First-principles data

Formula, Case, Method, HOMO energy [eV], LUMO energy (may be a diffuse state) [eV], Continuum solvation energy [kJ/mol], Dipole moment (about the center of mass) [D]
aqueous [MoF2(OH)2(H2O)2]⁻, "octahedral, quartet", ωB97M-V/SMD//B3LYP-D4 with no outer waters, -6.947, 0.669, -447.5, 16.21